Relaxed structures from a DFT study of the reaction GaCl(g) → GaCl* (adsorption of a growth species) on clean GaAs(111)A-2×2

They can include metastable forms and reference structures, such as a clean host or a free molecule. Learned potentials proposed many of the starting structures, and made any amorphous part.

A slab (As48ClGa46H9), relaxed in r2SCAN+rVV10 with the first 33 atoms held:
104
Lattice="13.834 0 0 6.917 11.9806 0 0 0 27.5" pbc="T T F"
H 6.917 0 6
H 3.458 1.997 6
H 10.375 1.997 6
H 13.834 3.994 6
H 3.459 5.99 6
H 10.376 5.99 6
H 6.917 7.987 6
H 10.376 9.984 6
H 17.293 9.984 6
As 0 0 7.53
As 6.917 0 7.53
As 3.458 1.997 7.53
As 10.375 1.997 7.53
As 6.917 3.994 7.53
As 13.834 3.994 7.53
As 3.459 5.99 7.53
As 10.376 5.99 7.53
As 6.917 7.987 7.53
As 13.834 7.987 7.53
As 10.376 9.984 7.53
As 17.293 9.984 7.53
Ga 2.306 0 8.345
Ga 9.223 0 8.345
Ga 5.764 1.997 8.345
Ga 12.681 1.997 8.345
Ga 2.306 3.994 8.345
Ga 9.223 3.994 8.345
Ga 5.764 5.99 8.345
Ga 12.681 5.99 8.345
Ga 9.223 7.987 8.345
Ga 16.14 7.987 8.345
Ga 5.764 9.984 8.345
Ga 12.681 9.984 8.345
As 2.354 -0.001 10.794
As 9.223 -0.001 10.766
As 5.729 1.949 10.794
As 12.659 2.05 10.797
As 2.306 3.993 10.766
As 9.281 4 10.794
As 12.657 5.948 10.794
As 5.741 6.032 10.797
As 9.223 7.987 10.766
As 16.198 7.979 10.793
As 5.742 9.93 10.794
As 12.646 10.03 10.797
Ga 8.056 2.021 11.538
Ga 14.974 9.958 11.543
Ga 18.475 11.979 11.542
Ga 1.148 1.981 11.575
Ga 4.627 3.993 11.572
Ga 8.063 5.976 11.573
Ga 14.979 6.002 11.57
Ga 11.544 7.984 11.574
Ga 8.064 9.996 11.57
Ga 4.6 0 11.727
Ga 11.533 4.003 11.727
Ga 4.616 7.979 11.726
As 11.54 0.002 13.999
As 1.17 2.015 14.035
As 8.058 2.017 13.993
As 4.584 4.003 14.032
As 8.077 6.019 14.033
As 14.987 5.972 14.027
As 11.505 7.983 14.034
As 8.085 9.974 14.027
As 14.981 9.976 14
As 4.585 0.004 14.158
As 11.538 4.018 14.158
As 4.62 7.97 14.156
Ga 0.02 0.001 14.802
Ga 6.931 0.003 14.793
Ga 10.365 1.986 14.793
Ga 6.903 4.017 14.796
Ga 13.823 7.971 14.801
Ga 17.285 9.999 14.806
Ga 13.858 3.985 14.949
Ga 17.268 5.975 14.945
Ga 6.941 8.001 14.946
Ga 10.37 9.958 14.95
Ga 3.453 2.028 14.959
Ga 10.354 6.012 14.958
As 10.362 1.959 17.285
As 6.89 4.042 17.299
As 13.807 7.927 17.304
As 17.274 10.021 17.311
As 6.985 11.975 17.304
As 13.874 11.972 17.285
As 14.158 4.014 17.438
As 3.324 5.696 17.436
Ga 12.568 5.783 17.429
Ga 5.654 6.18 17.415
As 7.237 7.956 17.436
As 10.195 9.713 17.439
Ga 9.462 11.977 17.412
Ga 5.634 1.983 17.491
Ga 12.751 2.106 17.482
As 3.279 2.265 17.465
Ga 9.302 4.103 17.464
As 10.237 6.283 17.465
Ga 16.217 7.868 17.464
Ga 5.832 9.86 17.491
Ga 12.551 9.977 17.482
Ga 9.22 0.005 18.192
Cl 9.212 0.016 20.363

A slab (As48ClGa46H9, net moment 1 μB), relaxed in r2SCAN+rVV10 with the first 33 atoms held:
104
Lattice="13.834 0 0 6.917 11.9806 0 0 0 27.5" pbc="T T F"
H 6.917 0 6
H 3.458 1.997 6
H 10.375 1.997 6
H 13.834 3.994 6
H 3.459 5.99 6
H 10.376 5.99 6
H 6.917 7.987 6
H 10.376 9.984 6
H 17.293 9.984 6
As 0 0 7.53
As 6.917 0 7.53
As 3.458 1.997 7.53
As 10.375 1.997 7.53
As 6.917 3.994 7.53
As 13.834 3.994 7.53
As 3.459 5.99 7.53
As 10.376 5.99 7.53
As 6.917 7.987 7.53
As 13.834 7.987 7.53
As 10.376 9.984 7.53
As 17.293 9.984 7.53
Ga 2.306 0 8.345
Ga 9.223 0 8.345
Ga 5.764 1.997 8.345
Ga 12.681 1.997 8.345
Ga 2.306 3.994 8.345
Ga 9.223 3.994 8.345
Ga 5.764 5.99 8.345
Ga 12.681 5.99 8.345
Ga 9.223 7.987 8.345
Ga 16.14 7.987 8.345
Ga 5.764 9.984 8.345
Ga 12.681 9.984 8.345
As 2.354 0 10.795
As 9.223 0 10.766
As 5.728 1.949 10.794
As 12.659 2.05 10.797
As 2.305 3.993 10.766
As 9.282 4.001 10.794
As 12.656 5.948 10.794
As 5.74 6.032 10.797
As 9.223 7.987 10.766
As 16.198 7.98 10.794
As 5.74 9.93 10.794
As 12.647 10.03 10.797
Ga 8.055 2.021 11.538
Ga 14.975 9.959 11.544
Ga 18.473 11.979 11.544
Ga 1.148 1.982 11.575
Ga 4.626 3.993 11.57
Ga 8.063 5.977 11.572
Ga 14.978 6.003 11.568
Ga 11.543 7.985 11.573
Ga 8.063 9.997 11.568
Ga 4.601 0 11.729
Ga 11.534 4.002 11.729
Ga 4.616 7.979 11.728
As 11.542 -0.001 13.999
As 1.17 2.014 14.034
As 8.063 2.009 13.991
As 4.587 4.001 14.027
As 8.077 6.014 14.031
As 14.991 5.968 14.023
As 11.505 7.982 14.03
As 8.087 9.968 14.023
As 14.982 9.972 14.001
As 4.585 0.003 14.158
As 11.538 4.017 14.159
As 4.621 7.97 14.157
Ga 6.932 0.002 14.794
Ga 10.367 1.983 14.797
Ga 6.906 4.01 14.788
Ga 13.824 7.966 14.793
Ga 17.285 10 14.809
Ga 6.941 11.977 14.794
Ga 13.86 3.988 14.95
Ga 17.268 5.973 14.943
Ga 6.943 7.999 14.944
Ga 10.367 9.958 14.948
Ga 3.451 2.03 14.954
Ga 10.353 6.015 14.954
As 10.363 1.959 17.29
As 6.89 4.038 17.288
As 13.807 7.92 17.292
As 17.272 10.021 17.312
As 6.988 11.971 17.293
As 13.871 11.968 17.289
As 14.16 4.013 17.442
Ga 9.303 4.108 17.44
As 3.322 5.69 17.437
Ga 12.565 5.78 17.421
Ga 5.651 6.179 17.404
Ga 16.218 7.865 17.436
As 7.239 7.953 17.437
As 10.192 9.71 17.44
Ga 9.465 11.977 17.391
Ga 5.63 1.982 17.484
Ga 12.753 2.105 17.461
As 3.276 2.268 17.457
As 10.235 6.289 17.458
Ga 5.832 9.858 17.482
Ga 12.547 9.972 17.464
Ga 9.218 0.006 18.192
Cl 9.212 0.012 20.363

A slab (As48ClGa46H9), relaxed in r2SCAN+rVV10 with the first 33 atoms held:
104
Lattice="13.834 0 0 6.917 11.9806 0 0 0 27.5" pbc="T T F"
H 6.917 0 6
H 3.458 1.997 6
H 10.375 1.997 6
H 13.834 3.994 6
H 3.459 5.99 6
H 10.376 5.99 6
H 6.917 7.987 6
H 10.376 9.984 6
H 17.293 9.984 6
As 0 0 7.53
As 6.917 0 7.53
As 3.458 1.997 7.53
As 10.375 1.997 7.53
As 6.917 3.994 7.53
As 13.834 3.994 7.53
As 3.459 5.99 7.53
As 10.376 5.99 7.53
As 6.917 7.987 7.53
As 13.834 7.987 7.53
As 10.376 9.984 7.53
As 17.293 9.984 7.53
Ga 2.306 0 8.345
Ga 9.223 0 8.345
Ga 5.764 1.997 8.345
Ga 12.681 1.997 8.345
Ga 2.306 3.994 8.345
Ga 9.223 3.994 8.345
Ga 5.764 5.99 8.345
Ga 12.681 5.99 8.345
Ga 9.223 7.987 8.345
Ga 16.14 7.987 8.345
Ga 5.764 9.984 8.345
Ga 12.681 9.984 8.345
As 2.358 0.002 10.794
As 9.221 0.001 10.766
As 5.732 1.95 10.794
As 12.657 2.048 10.793
As 2.305 3.992 10.768
As 9.278 3.998 10.793
As 12.655 5.946 10.796
As 5.738 6.032 10.795
As 9.222 7.989 10.768
As 16.197 7.983 10.792
As 5.739 9.936 10.795
As 12.65 10.033 10.793
Ga 14.976 9.96 11.549
Ga 11.55 0.003 11.553
Ga 1.144 1.98 11.573
Ga 8.057 2.019 11.554
Ga 4.628 3.991 11.575
Ga 8.06 5.976 11.569
Ga 14.978 6.005 11.566
Ga 11.547 7.989 11.566
Ga 8.063 10.003 11.568
Ga 4.607 0.001 11.727
Ga 11.529 3.996 11.722
Ga 4.615 7.982 11.718
As 11.524 0.005 14.007
As 1.184 2.01 14.024
As 8.065 1.996 14.004
As 4.591 3.982 14.028
As 8.072 5.997 14.021
As 14.997 5.974 14.022
As 11.509 7.989 14.021
As 8.083 9.973 14.024
As 14.984 9.993 13.996
As 4.604 0.004 14.143
As 11.533 4.001 14.143
As 4.619 7.976 14.138
Ga 0.012 0.009 14.794
Ga 6.904 3.993 14.822
Ga 13.832 7.984 14.79
Ga 6.938 0.005 14.882
Ga 10.352 1.979 14.875
Ga 13.865 3.983 14.925
Ga 3.45 5.961 14.932
Ga 10.357 6.013 14.927
Ga 6.948 7.989 14.927
Ga 10.37 9.968 14.94
Ga 17.276 10.002 14.855
Ga 3.463 2.01 14.987
As 0.021 0.007 17.301
As 7.086 0.034 17.329
As 6.885 3.992 17.293
As 13.822 7.975 17.297
As 17.183 10.166 17.349
As 10.26 1.856 17.374
As 3.312 2.263 17.429
As 14.143 4.006 17.416
As 3.329 5.73 17.423
Ga 12.582 5.818 17.448
As 10.235 6.275 17.414
As 7.218 7.996 17.416
As 10.221 9.739 17.428
Ga 2.524 0.028 17.482
Ga 12.642 2.146 17.474
Ga 9.318 4.07 17.487
Ga 5.697 6.144 17.469
Ga 16.283 7.945 17.462
Ga 5.723 9.852 17.463
Ga 12.585 10.107 17.485
Ga 5.652 1.898 17.996
Ga 9.129 0.007 19.072
Cl 5.879 1.923 20.199
